Simulation summary

Zr3Si3N8 (R3)
functional: DFT (PBEsol)
harmonic mean of the directional hole effective masses: 1.460 m₀

AsCl3, two-dimensional structure
functional: DFT-LDA
harmonic mean of the directional hole effective masses: 2.646 m₀

CsScCl4 (P42/nmc)
functional: rev-vdW-DF2
harmonic mean of the directional hole effective masses: 2.009 m₀

Bi2InGaO6 (P-6m2)
functional: rSCAN
harmonic mean of the directional hole effective masses: 1.357 m₀

HfZrSi2O8 (Pmm2)
functional: DFT-LDA
harmonic mean of the directional hole effective masses: 2.801 m₀

SrPbF4 (P4/nmm)
functional: LAK
harmonic mean of the directional hole effective masses: 2.727 m₀

pyrite-type RuS2 (Pa-3), 3 GPa
functional: GLLB-SC
remark: doubtful
harmonic mean of the directional hole effective masses: 1.020 m₀

Pb2TiZrO6 (P4/mmm)
functional: DFT (PBEsol)
harmonic mean of the directional hole effective masses: 0.433 m₀

Lu3GeN3O2 (Fmm2)
functional: r2SCAN meta-GGA
remark: doubtful
harmonic mean of the directional hole effective masses: 0.991 m₀

InGa2AlO6 (R3), +2.4% biaxial (0001) strain at constant perpendicular cell length
functional: revTPSS
remark: doubtful
harmonic mean of the directional hole effective masses: 1.682 m₀

Hf3TiO8 (P-42m), lattice fixed to that of Hf3ZrO8
functional: DFT-LDA
remark: doubtful
harmonic mean of the directional hole effective masses: 2.485 m₀

alpha-Zn3P2 (P42/nmc), -1% uniaxial strain parallel to [110]
functional: DFT (PBE)
remark: doubtful: the gap is so narrow that the bands may be inverted
harmonic mean of the directional hole effective masses: 0.191 m₀

Mo2SSe2Te (P3m1), +1.5% biaxial (0001) strain at constant perpendicular cell length
functional: WC
harmonic mean of the directional hole effective masses: 0.857 m₀

NaCu3HfSe4 (P-43m)
functional: revPBE
harmonic mean of the directional hole effective masses: 0.702 m₀

Al2AsSb (Pmn21), -1.5% uniaxial strain along [010]
functional: GLLB-SC
harmonic mean of the directional hole effective masses: 0.347 m₀

In3AlO6 (R3)
functional: DFT (PBE)
remark: doubtful
harmonic mean of the directional hole effective masses: 2.325 m₀

CdZnMo2O8 (P2)
functional: GLLB-SC
remark: doubtful
harmonic mean of the directional hole effective masses: 1.298 m₀

cubic perovskite PbSnO3 (Pm-3m), +1% uniaxial strain parallel to [001]
functional: vdW-DF-C09
remark: doubtful
harmonic mean of the directional hole effective masses: 1.520 m₀

PbFCl-type SrFCl
functional: PW91
harmonic mean of the directional hole effective masses: 1.562 m₀

RbAgO (I4/mmm), (001)-plane biaxial strain: -0.5%
functional: r2SCAN meta-GGA
remark: doubtful
harmonic mean of the directional hole effective masses: 3.880 m₀

Si2As2O (Cmc21), (100)-plane biaxial strain: -0.75%
functional: DFT (PBEsol)
harmonic mean of the directional hole effective masses: 0.574 m₀
energy difference ΔE with respect to the unstrained lattice: 0.451 meV/atom
average in-plane stress (σxx + σyy)/2 (tensile > 0): -0.406 GPa

Zn2SSe (P3m1), +2.25% biaxial strain in the (0001) plane, other dimensions held
functional: DFT (PBEsol)
harmonic mean of the directional hole effective masses: 0.310 m₀
energy difference ΔE with respect to the unstrained lattice: 9.429 meV/atom
average in-plane stress (σxx + σyy)/2 (tensile > 0): 3.442 GPa

HgGaO2 (Cmmm)
functional: DFT (PBE)
harmonic mean of the directional hole effective masses: 0.533 m₀

Mg7PbSe6Te2 (Amm2)
functional: PBE+D3(BJ)
harmonic mean of the directional hole effective masses: 2.303 m₀